Relaxed structures from a DFT study of P on Si's site next to a vacancy of Si in SiC (P63mc)

They can include metastable forms and reference structures, such as a clean host or a free molecule. Learned potentials proposed many of the starting structures, and made any amorphous part.

A periodic cell (C200PSi198, charge -2, net moment 1 μB), relaxed in r2SCAN:
399
Lattice="15.3893 0 0 -7.6947 13.3275 0 0 0 20.1545" pbc="T T T"
Si 6.155 0.001 -0.001
Si 9.234 0.001 -0.001
Si 12.312 0.001 -0.002
Si 4.616 2.666 -0.001
Si 7.694 2.666 0
Si 10.774 2.666 -0.002
Si 3.079 5.332 -0.001
Si 6.155 5.331 -0.001
Si 9.233 5.331 0
Si -4.618 7.997 -0.001
Si -1.539 7.996 -0.002
Si 1.539 7.996 0
Si 4.617 7.997 0
Si 7.694 7.997 0
Si -6.157 10.662 -0.001
Si -3.079 10.662 -0.001
Si 0 10.662 -0.001
Si 3.078 10.662 0
Si 6.156 10.662 0
C 0 -0.001 1.885
C 3.078 0.001 1.888
C 6.156 0 1.889
C 9.233 0 1.888
C 12.312 0.001 1.889
C -1.538 2.666 1.882
C 1.539 2.666 1.885
C 4.617 2.666 1.89
C 7.694 2.666 1.89
C 10.774 2.665 1.889
C -3.079 5.332 1.885
C 0.001 5.331 1.885
C 3.079 5.332 1.889
C 6.156 5.331 1.89
C 9.233 5.331 1.89
C -4.617 7.997 1.888
C -1.538 7.997 1.889
C 1.539 7.997 1.89
C 4.617 7.997 1.89
C 7.695 7.997 1.89
C -6.156 10.661 1.888
C -3.078 10.662 1.889
C 0 10.662 1.889
C 3.078 10.661 1.889
C 6.156 10.661 1.889
Si -0.001 1.776 2.514
Si 3.076 1.778 2.521
Si 6.156 1.777 2.522
Si 9.235 1.777 2.521
Si 12.316 1.779 2.523
Si -1.54 4.441 2.513
Si 1.539 4.443 2.516
Si 4.617 4.443 2.522
Si 7.695 4.442 2.523
Si 10.773 4.442 2.52
Si -3.078 7.108 2.519
Si 0 7.107 2.52
Si 3.078 7.108 2.522
Si 6.156 7.108 2.523
Si 9.234 7.108 2.522
Si -4.617 9.774 2.521
Si -1.539 9.774 2.521
Si 1.539 9.774 2.523
Si 4.617 9.774 2.523
Si 7.694 9.774 2.523
Si -6.156 12.439 2.519
Si -3.078 12.44 2.521
Si 0 12.439 2.522
Si 3.078 12.439 2.521
Si 6.156 12.439 2.522
C 0.001 1.776 4.404
C 3.075 1.779 4.419
C 6.155 1.778 4.417
C 9.235 1.776 4.413
C 12.322 1.783 4.418
C -1.539 4.443 4.403
C 1.539 4.443 4.41
C 4.616 4.443 4.417
C 7.695 4.442 4.417
C 10.773 4.443 4.412
C -3.077 7.109 4.411
C 0.001 7.104 4.418
C 3.078 7.107 4.417
C 6.156 7.108 4.417
C 9.234 7.108 4.417
C -4.617 9.773 4.415
C -1.538 9.773 4.416
C 1.539 9.772 4.417
C 4.617 9.774 4.417
C 7.694 9.774 4.417
C -6.154 12.438 4.409
C -3.078 12.44 4.415
C 0 12.439 4.415
C 3.078 12.439 4.411
C 6.156 12.44 4.412
Si 0.002 -0.001 5.042
Si 3.075 0 5.042
Si 6.156 0 5.043
Si 9.236 0 5.043
Si 12.312 0.004 5.045
Si -1.524 2.671 5.045
Si 1.529 2.666 5.029
Si 4.615 2.666 5.044
Si 7.698 2.664 5.043
Si 10.778 2.663 5.041
Si -3.076 5.332 5.037
Si -0.005 5.323 5.028
Si 3.077 5.331 5.044
Si 6.157 5.331 5.043
Si 9.237 5.329 5.044
Si -4.615 7.996 5.042
Si -1.539 7.994 5.041
Si 1.539 7.995 5.044
Si 4.617 7.998 5.044
Si 7.696 7.998 5.044
Si -6.156 10.664 5.044
Si -3.078 10.662 5.041
Si 0.001 10.662 5.042
Si 3.079 10.665 5.045
Si 6.156 10.667 5.048
C 0.007 0.001 6.909
C 3.074 0.009 6.926
C 6.154 0.001 6.929
C 9.233 0 6.928
C 12.31 0.014 6.911
C -1.472 2.698 6.943
C 1.496 2.685 6.923
C 4.606 2.666 6.928
C 7.698 2.664 6.928
C 10.788 2.66 6.915
C -3.074 5.332 6.913
C -0.005 5.286 6.923
C 3.076 5.33 6.931
C 6.157 5.33 6.929
C 9.238 5.328 6.93
C -4.614 7.994 6.928
C -1.533 7.988 6.927
C 1.534 7.987 6.928
C 4.617 7.997 6.93
C 7.696 7.996 6.93
C -6.156 10.663 6.928
C -3.077 10.662 6.928
C 0 10.66 6.928
C 3.079 10.663 6.928
C 6.156 10.668 6.932
Si 1.519 0.883 7.567
Si 4.614 0.889 7.564
Si 7.697 0.887 7.563
Si 10.783 0.889 7.563
Si 13.86 0.876 7.617
Si 9.249 3.548 7.568
P 0.029 3.572 7.608
Si 3.07 3.56 7.582
Si 6.156 3.552 7.564
Si 12.331 3.554 7.573
Si -1.55 6.207 7.567
Si 1.542 6.211 7.583
Si 4.618 6.22 7.565
Si 7.699 6.218 7.564
Si 10.78 6.214 7.567
Si -3.076 8.881 7.562
Si 0.001 8.882 7.564
Si 3.077 8.886 7.565
Si 6.157 8.891 7.565
Si 9.237 8.887 7.563
Si -4.621 11.553 7.563
Si -1.539 11.55 7.562
Si 1.541 11.551 7.563
Si 4.62 11.568 7.577
Si 7.693 11.563 7.575
C 0.189 3.67 9.288
C 13.84 0.717 9.384
C 1.537 0.887 9.447
C 12.149 3.645 9.389
C 4.618 0.886 9.456
C 7.693 0.884 9.456
C 10.768 0.879 9.452
C 3.107 3.546 9.464
C 9.226 3.545 9.459
C 6.164 3.552 9.455
C -1.535 6.223 9.45
C 4.62 6.219 9.456
C 7.699 6.217 9.456
C 10.777 6.227 9.459
C 1.548 6.251 9.465
C -3.075 8.886 9.455
C 0 8.888 9.456
C 3.078 8.885 9.456
C 6.158 8.884 9.456
C 9.239 8.879 9.455
C -4.614 11.55 9.454
C -1.539 11.55 9.455
C 1.535 11.547 9.456
C 4.593 11.53 9.463
C 7.714 11.535 9.462
Si 1.507 2.676 10.045
Si 0.004 5.303 10.048
Si 3.065 0.006 10.074
Si 6.155 0 10.078
Si 9.241 -0.001 10.077
Si 12.347 0.018 10.065
Si 15.344 0.03 10.066
Si 10.791 2.647 10.089
Si 4.625 2.665 10.08
Si 7.698 2.662 10.079
Si -3.058 5.318 10.095
Si 3.074 5.328 10.078
Si 6.159 5.329 10.077
Si 9.244 5.323 10.077
Si -4.614 7.995 10.08
Si -1.536 7.991 10.077
Si 1.545 8.003 10.081
Si 4.618 7.998 10.076
Si 7.697 7.996 10.076
Si -3.079 10.663 10.077
Si 0 10.662 10.078
Si 3.078 10.658 10.079
Si 6.155 10.674 10.073
Si 9.233 10.659 10.079
C 1.527 2.671 11.944
C -0.001 5.323 11.948
C -0.003 0.003 11.965
C 3.074 0.001 11.964
C 6.154 -0.001 11.968
C 12.309 0 11.967
C 4.617 2.664 11.969
C 7.693 2.662 11.97
C 10.77 2.661 11.973
C -3.076 5.335 11.976
C 3.078 5.331 11.968
C 6.157 5.33 11.967
C 9.236 5.329 11.968
C -4.615 7.998 11.97
C -1.539 7.996 11.967
C 1.538 8 11.97
C 4.617 7.997 11.967
C 7.696 7.996 11.967
C -6.153 10.662 11.97
C -3.078 10.662 11.967
C -0.002 10.662 11.968
C 3.073 10.66 11.971
C 6.155 10.664 11.967
C 1.537 13.326 11.968
C 13.839 2.674 12.118
Si -0.051 1.804 12.564
Si 3.058 1.785 12.58
Si 6.154 1.777 12.597
Si 9.242 1.778 12.596
Si 12.352 1.798 12.577
Si -1.538 4.395 12.578
Si 1.525 4.435 12.582
Si 4.613 4.442 12.592
Si 7.698 4.44 12.594
Si 10.784 4.434 12.592
Si -3.076 7.099 12.597
Si 0 7.091 12.584
Si 3.076 7.106 12.593
Si 6.156 7.108 12.593
Si 9.236 7.106 12.594
Si -4.619 9.775 12.596
Si -1.539 9.771 12.595
Si 1.539 9.774 12.598
Si 4.617 9.778 12.592
Si 7.692 9.779 12.592
Si -6.172 12.45 12.588
Si -3.084 12.442 12.593
Si 0.002 12.44 12.595
Si 3.089 12.446 12.591
Si 6.153 12.455 12.587
C 0.02 1.766 14.5
C 3.077 1.779 14.485
C 6.154 1.777 14.495
C 9.228 1.776 14.496
C 12.287 1.763 14.508
C 1.535 4.442 14.489
C 4.616 4.443 14.492
C 7.695 4.442 14.493
C 10.775 4.441 14.496
C -1.539 4.473 14.508
C -3.08 7.114 14.495
C 0.001 7.11 14.488
C 3.078 7.108 14.492
C 6.155 7.108 14.492
C 9.234 7.108 14.493
C -4.617 9.774 14.495
C -1.54 9.774 14.493
C 1.537 9.774 14.496
C 4.616 9.774 14.493
C 7.694 9.774 14.493
C -6.155 12.437 14.491
C -3.079 12.44 14.492
C -0.002 12.439 14.494
C 3.074 12.435 14.494
C 6.154 12.442 14.495
Si 0.002 0.008 15.11
Si 3.073 0.003 15.106
Si 6.154 0 15.112
Si 9.235 0 15.112
Si 12.306 0.006 15.114
Si -1.54 2.667 15.063
Si 1.532 2.659 15.109
Si 4.612 2.664 15.108
Si 7.695 2.664 15.113
Si 10.776 2.657 15.115
Si -3.07 5.333 15.115
Si -0.008 5.332 15.113
Si 3.071 5.328 15.108
Si 6.155 5.33 15.111
Si 9.239 5.328 15.111
Si -4.616 7.997 15.112
Si -1.538 7.994 15.109
Si 1.536 7.995 15.11
Si 4.615 7.998 15.111
Si 7.695 7.998 15.111
Si -6.157 10.666 15.11
Si -3.079 10.663 15.112
Si -0.001 10.662 15.113
Si 3.077 10.664 15.112
Si 6.155 10.67 15.11
C 3.077 0.001 17.002
C 6.155 0 17.005
C 9.233 0 17.006
C -1.54 2.666 16.991
C 1.542 2.668 17.007
C 4.616 2.666 17.003
C 7.693 2.666 17.007
C 10.768 2.668 17.011
C 0.004 5.334 17.01
C 3.078 5.332 17.004
C 6.155 5.331 17.005
C 9.232 5.332 17.006
C 12.307 5.334 17.011
C -4.618 7.997 17.006
C -1.539 7.997 17.004
C 1.539 7.996 17.005
C 4.617 7.996 17.005
C 7.694 7.997 17.005
C -6.157 10.662 17.005
C -3.078 10.663 17.005
C -0.001 10.662 17.006
C 3.078 10.661 17.007
C 6.155 10.661 17.006
C 4.616 13.323 17.011
C 7.694 13.324 17.008
Si 1.535 0.891 17.63
Si 4.615 0.889 17.631
Si 7.695 0.889 17.633
Si 10.775 0.89 17.633
Si 13.85 0.893 17.625
Si -0.005 3.552 17.625
Si 3.075 3.555 17.632
Si 6.154 3.553 17.632
Si 9.234 3.554 17.636
Si 12.315 3.552 17.626
Si -1.539 6.217 17.631
Si 1.539 6.218 17.634
Si 4.616 6.219 17.632
Si 7.695 6.219 17.633
Si 10.772 6.218 17.635
Si -3.078 8.884 17.632
Si 0 8.884 17.633
Si 3.077 8.885 17.633
Si 6.155 8.886 17.633
Si 9.233 8.886 17.633
Si -4.619 11.552 17.631
Si -1.54 11.551 17.633
Si 1.54 11.551 17.633
Si 4.618 11.552 17.635
Si 7.693 11.553 17.633
C 1.539 0.889 19.53
C 4.617 0.889 19.53
C 7.694 0.889 19.531
C 10.772 0.888 19.532
C 13.85 0.889 19.528
C 0 3.554 19.528
C 3.079 3.555 19.531
C 6.155 3.554 19.531
C 9.232 3.555 19.534
C 12.311 3.554 19.529
C -1.539 6.22 19.531
C 1.541 6.221 19.532
C 4.617 6.22 19.531
C 7.694 6.22 19.531
C 10.77 6.221 19.533
C -3.078 8.885 19.531
C 0 8.885 19.531
C 3.078 8.885 19.531
C 6.155 8.885 19.531
C 9.233 8.885 19.531
C 4.617 11.549 19.534
C 7.694 11.549 19.532
C -4.617 11.551 19.53
C -1.539 11.551 19.532
C 1.539 11.55 19.532
Si -1.539 2.665 20.148
Si 1.538 2.666 20.149
Si 0 5.33 20.149
Si -0.001 0 20.15
Si 3.077 0.001 20.152
Si -3.079 5.33 20.15
